DFT results

| compound | symmetry | theory | remark | net magnetic moment μ [μB/atom] |
|---|---|---|---|---|
| LaAlGeSe4 | Ama2 | r²SCAN | - | 0.00 |
| TbGaSb$_{2}$ | C222$_{1}$, no. 20 | r2SCAN+rVV10 | 4f moments left out | 0.00 |
| LiRuAl$_{2}$ | P4/mmm, no. 123 | r²SCAN | - | 0.00 |
| CsScCdPo$_{3}$ | Cmcm, no. 63 | r2SCAN+rVV10 | - | 0.00 |
| MgBeC | P6$_{3}$/mmc, no. 194 | r²SCAN | - | 0.00 |
| RbSb$_{2}$ | C2/m, no. 12 | r2SCAN+rVV10 | - | 0.00 |
| K$_{4}$HgAs$_{2}$ | R-3m, no. 166 | r2SCAN+rVV10 | - | 0.00 |
| Bi$_{2}$InAlS$_{5}$ | P3m1, no. 156 | optB86b-vdW | - | 0.00 |
| BaAuSi | P2$_{1}$3, no. 198 | r²SCAN | - | 0.00 |
| MgPtAs | F-43m, no. 216 | r²SCAN | - | 0.00 |
| Rb$_{2}$Ca$_{2}$Si$_{3}$O$_{9}$ | Pc, no. 7 | r²SCAN | - | 0.00 |
| Mg$_{2}$Ti$_{3}$B$_{2}$O$_{4}$ | R-3m, no. 166 | HSE06 | - | 0.00 |
| GaAlTeO$_{6}$ | P312, no. 149 | PBE | - | 0.00 |
| As$_{2}$O$_{3}$ (arsenious oxide) | Pc, no. 7 | r2SCAN+rVV10 | - | 0.00 |
| LuAg2ScO4 | P2/m | r²SCAN | - | 0.00 |
| NaSrBiF6 | P3 | HSE06 | - | 0.00 |